Relaxed structures from a DFT study of perovskite SrZrO3 with 1 Ce for Zr in 8 formula units; stress-free

They can include metastable forms, forms that only their symmetry keeps from distorting, and reference structures, such as a clean host or a free molecule. Many lattices were held, and may come from another functional. Learned potentials proposed many of the starting structures, and made any amorphous part.

A crystal, started in the perovskite structure (CeSr8Zr7O24), relaxed in PBEsol with the lattice free:
{"group": "P-1", "cell": {"a": 8.213, "b": 8.23, "c": 8.235, "alpha": 90.69, "beta": 90.02, "gamma": 90.05}, "sites": [["Ce", "1h", 0.5, 0.5, 0.5], ["O", "2i", 0.0363, 0.9662, 0.2496], ["O", "2i", 0.0365, 0.2497, 0.0346], ["O", "2i", 0.0465, 0.7507, 0.5321], ["O", "2i", 0.0485, 0.4662, 0.7506], ["O", "2i", 0.2409, 0.4667, 0.4346], ["O", "2i", 0.2493, 0.5465, 0.0346], ["O", "2i", 0.2495, 0.0558, 0.5225], ["O", "2i", 0.2495, 0.9749, 0.957], ["O", "2i", 0.446, 0.7591, 0.5444], ["O", "2i", 0.4472, 0.4554, 0.7584], ["O", "2i", 0.4629, 0.9584, 0.2492], ["O", "2i", 0.4643, 0.2495, 0.0429], ["Sr", "2i", 0.2458, 0.7303, 0.7698], ["Sr", "2i", 0.2462, 0.7403, 0.2698], ["Sr", "2i", 0.2465, 0.2327, 0.7726], ["Sr", "2i", 0.2475, 0.2246, 0.2572], ["Zr", "1a", 0, 0, 0], ["Zr", "1b", 0, 0, 0.5], ["Zr", "1c", 0, 0.5, 0], ["Zr", "1d", 0.5, 0, 0], ["Zr", "1e", 0.5, 0.5, 0], ["Zr", "1f", 0.5, 0, 0.5], ["Zr", "1g", 0, 0.5, 0.5]]}

A crystal, started in the perovskite structure (CeSr8Zr7O24), relaxed in r2SCAN+rVV10 with the lattice free:
{"group": "P-1", "cell": {"a": 8.238, "b": 8.251, "c": 8.256, "alpha": 90.55, "beta": 90.03, "gamma": 90.02}, "sites": [["Ce", "1h", 0.5, 0.5, 0.5], ["O", "2i", 0.0347, 0.9667, 0.2496], ["O", "2i", 0.0349, 0.2497, 0.0341], ["O", "2i", 0.0457, 0.7507, 0.5316], ["O", "2i", 0.0477, 0.4667, 0.7506], ["O", "2i", 0.2408, 0.4667, 0.4363], ["O", "2i", 0.2493, 0.5442, 0.035], ["O", "2i", 0.2494, 0.0544, 0.5217], ["O", "2i", 0.2495, 0.9754, 0.9593], ["O", "2i", 0.4475, 0.7593, 0.5449], ["O", "2i", 0.4485, 0.4551, 0.7586], ["O", "2i", 0.4647, 0.9579, 0.2492], ["O", "2i", 0.4661, 0.2495, 0.0432], ["Sr", "2i", 0.2458, 0.7317, 0.7693], ["Sr", "2i", 0.2463, 0.2331, 0.7712], ["Sr", "2i", 0.2464, 0.7408, 0.2683], ["Sr", "2i", 0.2476, 0.2261, 0.2565], ["Zr", "1a", 0, 0, 0], ["Zr", "1b", 0, 0, 0.5], ["Zr", "1c", 0, 0.5, 0], ["Zr", "1d", 0.5, 0, 0], ["Zr", "1e", 0.5, 0.5, 0], ["Zr", "1f", 0.5, 0, 0.5], ["Zr", "1g", 0, 0.5, 0.5]]}

A crystal, started in the perovskite structure (CeSr8Zr7O24), relaxed in LDA with the lattice free:
{"group": "P-1", "cell": {"a": 8.14, "b": 8.162, "c": 8.168, "alpha": 90.75, "beta": 90.03, "gamma": 90.04}, "sites": [["Ce", "1h", 0.5, 0.5, 0.5], ["O", "2i", 0.0378, 0.9647, 0.2496], ["O", "2i", 0.038, 0.2498, 0.0361], ["O", "2i", 0.0478, 0.7507, 0.5336], ["O", "2i", 0.0498, 0.4647, 0.7505], ["O", "2i", 0.2408, 0.4664, 0.432], ["O", "2i", 0.2493, 0.5487, 0.0351], ["O", "2i", 0.2495, 0.9739, 0.9551], ["O", "2i", 0.2495, 0.0578, 0.5232], ["O", "2i", 0.444, 0.7592, 0.5454], ["O", "2i", 0.4453, 0.4546, 0.7584], ["O", "2i", 0.4613, 0.9576, 0.2492], ["O", "2i", 0.4627, 0.2496, 0.0437], ["Sr", "2i", 0.2457, 0.7288, 0.7708], ["Sr", "2i", 0.2462, 0.7396, 0.2713], ["Sr", "2i", 0.2464, 0.2318, 0.7741], ["Sr", "2i", 0.2476, 0.2231, 0.2579], ["Zr", "1a", 0, 0, 0], ["Zr", "1b", 0, 0, 0.5], ["Zr", "1c", 0, 0.5, 0], ["Zr", "1d", 0.5, 0, 0], ["Zr", "1e", 0.5, 0.5, 0], ["Zr", "1f", 0.5, 0, 0.5], ["Zr", "1g", 0, 0.5, 0.5]]}
